Calculated properties

Compound	Space group	Case	Theory	Remark	Result
β-Ga2O3	C2/m	Ca on Ga's site next to Si on Ga's site, charge +1, spin 1/2, on the Ga site with 4 O at a mean 1.84 Å and the Ga site with 6 O at a mean 2.00 Å, about C1 symmetry	r2SCAN on HSE06 geometries	-	summed spin population Σρ(Ca) 0.00 electrons; summed spin population Σρ(Ga) -0.02 electrons; summed spin population Σρ(O) 1.02 electrons; summed spin population Σρ(Si) 0.00 electrons
wurtzite GaN	P63mc	Ca on Ga's site next to Ca on Ga's site, charge -1, spin 1/2, about Cs symmetry	DD-PBE0 on HSE06 geometries	-	summed spin population Σρ(Ca) 0.05 electrons; summed spin population Σρ(Ga) -0.01 electrons; summed spin population Σρ(N) 0.96 electrons
monoclinic HfO2	P21/c	Ca on Hf's site next to interstitial Li, charge 0, spin 1/2, about C1 symmetry	DD-PBE0 on HSE06 geometries	this charge is never the stable one	summed spin population Σρ(Ca) 0.01 electrons; summed spin population Σρ(Hf) -0.03 electrons; summed spin population Σρ(Li) 0.00 electrons; summed spin population Σρ(O) 1.02 electrons